Computed values

At the HSE06@PBE level, monoclinic indium germanate shows a calculated minimum direct band gap of 3.440 eV. In experiments on In2Ge2O7 (C2/m), the band gap is 4.43 eV. At the PBE level, the (11-20) surface of w-BN [P63mc] (10.2 Å film) shows a surface energy σ of 2.18 J/m². At the MACE-MPA-0 (machine-learned potential) level, GeSn₂N₄ [P2₁/m] shows a bulk modulus B of 139 GPa. At the r²SCAN level, the (0001) surface of hcp Cu [P63/mmc] (6.3 Å film) shows a workfunction of 4.76 eV. In the lab, Cu (Fm-3m) shows a work function of 4.7 eV (photoelectric). According to LDA, the (010) surface of WTiO4 [Cmmm] (13.9 Å film) has a workfunction of 5.25 eV. At the WC level, the Cd₂HgSTe₂(0 1 0) surface [Imm2] (4.5 Å film) (remark: doubtful: it includes the strain energy of another functional's geometry) shows a surface energy σ of 0.19 J/m². According to PBE, the pyrite-type zinc diselenide(1 1 0) surface [Pa3̄] (4.5 Å film) has a calculated bandgap of 1.05 eV. At the PET-OMat-S (machine-learned potential) level, La₂Ni₂Pd₂Zn₃Ge₃ [P3̄m1] shows a bulk modulus B of 93 GPa. According to PBE, the CuAl2-type chromium diantimonide(1 0 1) surface (6.5 Å film) has an average nearest-neighbour interatomic distance of 2.750 Å, a film thickness (nucleus to nucleus) of 4.973 Å and a separation of the closest pair of atoms of 2.747 Å. At the rVV10 level, a neutral Te vacancy (site 4 of 4) in ZrMoTe4 [P21/m] (24-atom cell, from the pure elements) shows a formation energy of 1.94 eV. At the PBEsol level, the (110) surface of Fe2RhCo [Fm-3m] (4.1 Å film) shows an average nearest-neighbour interatomic distance of 2.406 Å, a film thickness (nucleus to nucleus) of 2.076 Å and a separation of the closest pair of atoms of 2.388 Å. According to LDA, the (101̄0) face of titanium niobium carbide TiNbC₂ [R3̄m] (5.4 Å film) (remark: doubtful: it includes the strain energy of another functional's geometry) has a surface energy σ of 4.25 J/m². According to RPBE+D3, a sheet of 4H-SnSe2 [P63mc] (3 layers) has a VBM depth below vacuum of 5.91 eV. At the PBEsol level, the titanium(IV) sulfide(1 1 0) surface [I4̄2d] (9.5 Å film) shows a VBM depth below vacuum of 6.47 eV. According to HSE06@PBE, a neutral Si antisite on the C site (site 2 of 5) in 15R-silicon carbide [R3m] (40-atom cell) has a calculated energy gap between occupied and unoccupied states of 1.138 eV. According to PBEsol, Na2AgAl3O6 [C2/m] has a lattice constant a of 11.11 Å, a lattice parameter b of 8.639 Å and a length of lattice vector c of 4.997 Å. At the PBE+D3(BJ) level, V substituting for Mo in WMoSSe3 [P3m1] (1 in 4) shows a lattice constant a of 3.255 Å, a length of lattice vector c of 12.42 Å, an average distance from the dopant site to its 6 nearest neighbors of 2.419 Å and a relative variation of the volume per atom of -0.835 %. At the r²SCAN level, corundum-type indium(III) oxide shows a calculated minimum direct band gap of 1.857 eV. In experiments on In2O3 (cubic, Ia-3), the band gap is 2.8 eV (direct). At the SevenNet-l3i5 (machine-learned potential) level, InVC2 [P3m1] shows a C44 of 32.88 GPa. According to PBEsol, a neutral Sn antisite on the Si site (site 1 of 2) in ordered Sn₀.₁Si₀.₄Ge₀.₅ [I4̄m2] (30-atom cell, from the pure elements) has a formation energy of 0.18 eV. At the PBEsol level, CoPt3O6 [Cmmm] (remark: not the ground state) shows a max. atomic spin moment m_s of 2.546 Bohr magnetons. According to PBE+rVV10L, scandium aluminate [R3c] has a hole eff. mass (directional harmonic avg.) of 1.091 m0 and an enthalpy of mixing ΔH_mix from the R3̄c end members Sc₂O₃ and Al₂O₃ of 32.79 meV atom⁻¹. According to r²SCAN, ordered GeS₀.₂₅Se₀.₇₅ [Pm] (remark: doubtful: it includes the strain energy of another functional's geometry) has a formation energy of -0.21 eV per atom. At the PBE+D3(BJ) level, a sheet of NbMoSe4 [Pmmn] (1 layer) shows a formation energy of -0.63 eV per atom.